Simulation summary

Compound, Space group, Case, lab value, Theory, Remark, Result
BiSbSeTe2, R-3m, -, -, DFT (r2SCAN), doubtful: it includes the strain energy of another functional's geometry, E_f -0.26 eV atom⁻¹
Co2FeSi, Fm-3m, "+2.25% biaxial strain in the (001) plane, other dimensions held", -, DFT (PBEsol), -, lowest zone-center optical phonon frequency (negative if imaginary) 210.1 cm-1
ordered GaSe0.75S0.25, P63mc, -, -, HSE06+D3(BJ), -, CBM effective mass 0.38 m₀
ordered Ga0.25Al0.75As0.25Sb0.75, R3m, -, -, PET-OMat-S+D3(BJ) (machine-learned potential), -, atomic volume 27.4 Å³ per atom
ordered InP0.2As0.8, R3m, -, "InP0.2As0.8 (alloy, F-43m): thermal conductivity 0.15 W/(cm K) (polycrystal, 300 K, melt-grown)", DFT (r2SCAN), -, "lowest zone-center optical phonon frequency (negative if imaginary) 33.04 cm-1; orientation-averaged phonon thermal conductivity at 300 K 22.87 W/mK; κL perpendicular to c at 300 K 24.10 W/mK; mean phonon thermal conductivity κph at 300 K, excluding phonon-isotope scattering 22.91 W/mK"
PbB2ZrS3O3, P1, -, -, SevenNet-l3i5 (machine-learned potential), -, incompressibility 30 GPa
CsTlIn2Br4, P2/m, on the lattice of CsTlIn2I4, -, hybrid DFT (HSE06), -, computed VBM–CBM gap 3.28 eV
Tl3VSe4, I-43m, +1.5% biaxial strain in the (111) plane, -, DFT (r2SCAN), -, strain energy 0.962 meV atom⁻¹; mean in-plane stress σ∥ (positive = tensile) 0.356 GPa
AgHg2BS4, Pmn21, -, -, PET-MAD-S 1.6 (machine-learned potential), -, G_VRH 21.54 GPa; VRH Young's modulus 58.26 GPa; νH 0.353; vL (polycrystal) 3.826 km s⁻¹; shear sound speed (polycrystalline) 1.826 km s⁻¹; θD from elastic constants 222.2 K
Ba3Sr3S2Se4, C2, -, -, HISS, -, computed VBM–CBM gap 3.27 eV
B20 MnSi, P213, -, "saturation moment per atom 0.2 μB (B20, spontaneous moment per Mn; helimagnetic in zero field)", hybrid DFT (HSE06), -, net spin moment 1.28 Bohr magnetons per atom
ZrAuCuAl, F-43m, on the lattice of ZrNiCuAl, -, HISS, doubtful, average electron speed at the Fermi level 8.081 10⁵ m/s
NbVMn2, Fm-3m, -, -, DFT-LDA, -, νH 0.316; vL (polycrystal) 6.944 km s⁻¹; shear sound speed (polycrystalline) 3.599 km s⁻¹; θD from elastic constants 518.9 K
SrZrF6, Cmme, on the lattice of BaZrF6, -, DFT (r2SCAN), -, "lowest zone-center optical phonon frequency (negative if imaginary) 69.43 cm-1; relative permittivity εr (electronic contribution, averaged over directions) 2.326; long-wavelength index of refraction (isotropic average) 1.525"
Mg3Mn3Se4Te2, P3m1, -, -, MACE-MPA-0 (machine-learned potential), not the ground state, E_f -0.74 eV atom⁻¹
K3Br2Cl, Cmcm, -, -, hybrid DFT (HSE06), -, computed VBM–CBM gap 5.72 eV